First-principles data

amorphous InGaZnO4 (cooled at 270 K/ps), O atom (bonded to 1 In, 1 Ga and 1 Zn at 1.88 to 2.11 Å), defect-free, quenched sample 7 | r2SCAN with semicore states (remark: such values missed their lab check; a learned potential made the glass) | quadrupole coupling C_Q of ¹⁷O 5.73 MHz